the FeB-type manganese monoboride(001) surface (8.1 Å thick film) was studied in PBE, where its mean density of states in a window of roughly ±0.2 eV centred on E_F equals 0.633 states/eV per atom, its near-E_F spin polarization equals 30.54 % and its max. atomic spin moment m_s equals 2.262 μ_B.

A (10-10) slab of vanadium molybdenum nitride VMoN2 [P-3m1, No. 164] (4.8 Å thick film) was studied in PBEsol, where its mean density of states in a window of roughly ±0.2 eV centred on E_F equals 0.541 states/eV per atom.

A (110) slab of Mn2AuAl intermetallic [Pmmm, No. 47] (9.0 Å thick film) was studied in PBEsol, where its mean density of states in a window of roughly ±0.2 eV centred on E_F equals 0.845 states/eV per atom, its near-E_F spin polarization equals -52.88 % and its max. atomic spin moment m_s equals 3.451 μ_B.

Hf2ZrC3 [Immm] was studied in optB88-vdW, where its mean density of states in a window of roughly ±0.2 eV centred on E_F equals 0.142 states/eV per atom.

MnCoPdNi intermetallic [Pmm2, No. 25] was studied in PBEsol, where its mean density of states in a window of roughly ±0.2 eV centred on E_F equals 0.861 states/eV per atom, its ⟨v_F⟩ equals 2.664 10⁵ m/s, its near-E_F spin polarization equals -41.19 % and its max. atomic spin moment m_s equals 3.353 μ_B.

Within r2SCAN, a (100) slab of ScVSn2 intermetallic [Pmn21, No. 31] (4.2 Å thick film) is found to have a mean density of states in a window of roughly ±0.2 eV centred on E_F of 0.714 states/eV per atom, a near-E_F spin polarization of 22.27 % and a max. atomic spin moment m_s of 2.565 μ_B.

A (110) slab of strontium (Sr) [Im-3m, No. 229] (13.2 Å thick film) was studied in PBEsol (remark: doubtful), where its mean density of states in a window of roughly ±0.2 eV centred on E_F equals 1.123 states/eV per atom.

the Pb2CGe(11-20) surface [R3m, No. 160] (6.1 Å thick film) was studied in r²SCAN+SOC, where its mean density of states in a window of roughly ±0.2 eV centred on E_F equals 0.338 states/eV per atom.